Calculations on SrCaBe2O4 in I-4 with r2SCAN+rVV10 yield a bulk modulus of 137 GPa.
Calculations on La15Cu16PdO48 in Cm with r2SCAN+U yield a bulk modulus of 154 GPa.
Calculations on Y2Co3Al9 in Cmcm with r²SCAN yield a bulk modulus of 120 GPa.
Calculations on Cs2SnTeS4 in I4/mcm with r2SCAN+rVV10 yield a bulk modulus of 25 GPa.
With r2SCAN+rVV10, we obtain for Ir2AsP3 in P2_1 a bulk modulus of 201 GPa.
Calculations on LiTlMg2Zn4S8 in Pmn2_1 with r2SCAN+rVV10 yield a bulk modulus of 63 GPa.
With r2SCAN+rVV10, we obtain for Li2ZnSnTe4 in I-4 a bulk modulus of 29 GPa.
Calculations on RbReF6 in R-3 with r²SCAN yield a bulk modulus of 18 GPa.